Task: estimate the transition-state theory on r²SCAN+rVV10 result for the reaction [C2H3O2]* + Hf(MeCp)2Me(OMe) → Me* + [C2H3O2]Hf(MeCp)2(OMe) (Hf(MeCp)2Me(OMe) = methoxo(methyl)bis(methylcyclopentadienyl)hafnium) at a full inhibitor layer of acetic acid (bound by AcOH + NH2* → C2H3O2* + NH3; 4.3 per nm²) on a-Si3N4 with 4.3 NH2/nm² and 4.3 NH/nm² (1.16 nm² periodic slab, gas held at 10 Pa) (remark: not checked against measurements; an unconfirmed saddle; its edge-sharing tetrahedra may be unusually reactive; one patch of a glass that a learned potential made; the separated products may be too high; the slab has a lower form; with estimated vibrations).
Answer: log10 of the net rate per site in s⁻¹, ignoring competing reactions (150 °C) -29.8, log10 of the net rate per site in s⁻¹, ignoring competing reactions (250 °C) -25.1 and log10 of the net rate per site in s⁻¹, ignoring competing reactions (350 °C) -21.9

Q: What does transition-state theory on r²SCAN+rVV10 give for the reaction HfCp(NMe2)3 → C11H22HfN3* + H* (by C-H scission; HfCp(NMe2)3 = (cyclopentadienyl)tris(dimethylamido)hafnium) at a full inhibitor layer of 3-hexyne (bound by hexyne → C6H9* + ½ H2; 3.2 per nm²), less one molecule per cell, on clean ruthenium (0001) surface (1.57 nm² periodic slab, gas held at 10 Pa) (remark: not checked against measurements; assumes that the H is carried off; with estimated vibrations)?
A: The log10 of the net rate per site in s⁻¹, ignoring competing reactions (150 °C) is -8.3, the log10 of the net rate per site in s⁻¹, ignoring competing reactions (250 °C) is -8.0 and the log10 of the net rate per site in s⁻¹, ignoring competing reactions (350 °C) is -7.8.

Q: What does transition-state theory on HSE06-D3(BJ)//r²SCAN+rVV10 give for the reaction Mo(cht)(CO)3 → Mo(cht)(CO)2* + CO (Mo(cht)(CO)3 = tricarbonyl(cycloheptatriene)molybdenum) at a full inhibitor layer of bis(dimethylamino)dimethylsilane (bound by SiMe2(NMe2)2 + H* → SiC4H12N* + C2H7N; 2.1 per nm²), less one molecule per cell, on amorphous SiO2 with 4.1 OH/nm² (1.45 nm² periodic slab, gas held at 10 Pa) (remark: not checked against measurements; a lower path may exist; an unconfirmed saddle; one patch of a glass that a learned potential made; the reference layer relaxed to a lower form; the separated products may be too high; the slab has a lower form; with estimated vibrations)?
A: The log10 of the net rate per site in s⁻¹, ignoring competing reactions (150 °C) is -14.6, the log10 of the net rate per site in s⁻¹, ignoring competing reactions (250 °C) is -11.6 and the log10 of the net rate per site in s⁻¹, ignoring competing reactions (350 °C) is -9.7.

Task: estimate the transition-state theory on optB88-vdW//r²SCAN+rVV10 result for the reaction Mo(cht)(CO)3 → Mo(cht)(CO)2* + CO (Mo(cht)(CO)3 = tricarbonyl(cycloheptatriene)molybdenum) on amorphous Al2O3 with 7.2 OH/nm² (1.11 nm² periodic slab, gas held at 10 Pa) (remark: r2SCAN+rVV10 missed its lab check on sticking probabilities; one patch of a glass that a learned potential made; the slab has a lower form).
Answer: log10 of the net rate per site in s⁻¹, ignoring competing reactions (150 °C) -4.8, log10 of the net rate per site in s⁻¹, ignoring competing reactions (250 °C) -4.3, log10 of the net rate per site in s⁻¹, ignoring competing reactions (350 °C) -3.9 and log10 of the net rate per site in s⁻¹, ignoring competing reactions (450 °C) -3.7

Q: What does transition-state theory on HSE06-D3(BJ)//r²SCAN+rVV10 give for the reaction C4H12NOSi* + H2O → C4H13NOSi + OH* at a full inhibitor layer of bis(dimethylamino)dimethylsilane (bound by SiMe2(NMe2)2 + H* → SiC4H12N* + C2H7N; 1.7 per nm²) on amorphous HfO2 with 6.7 OH/nm² (1.19 nm² periodic slab, gas held at 10 Pa) (remark: r2SCAN+rVV10 missed its lab check on layers' densities and losses; one patch of a glass that a learned potential made)?
A: The log10 of the net rate per site in s⁻¹, ignoring competing reactions (150 °C) is -5.9, the log10 of the net rate per site in s⁻¹, ignoring competing reactions (250 °C) is -3.4, the log10 of the net rate per site in s⁻¹, ignoring competing reactions (350 °C) is -1.7 and the log10 of the net rate per site in s⁻¹, ignoring competing reactions (450 °C) is -0.5.

Q: What does transition-state theory on optB88-vdW//r²SCAN+rVV10 give for the reaction MoCl5 → MoCl4* + Cl* at a full inhibitor layer of N,N-dimethylaniline (bound by PhNMe2 → C8H10N* + ½ H2; 2.0 per nm²), less one molecule per cell, on clean tungsten (110) surface (1.48 nm² periodic slab, gas held at 10 Pa) (remark: not checked against measurements; the product can fall back, so it assumes a further step that takes 1 s; with estimated vibrations)?
A: The log10 of the net rate per site in s⁻¹, ignoring competing reactions (250 °C) is -0.9, the log10 of the net rate per site in s⁻¹, ignoring competing reactions (400 °C) is -0.5 and the log10 of the net rate per site in s⁻¹, ignoring competing reactions (550 °C) is -0.2.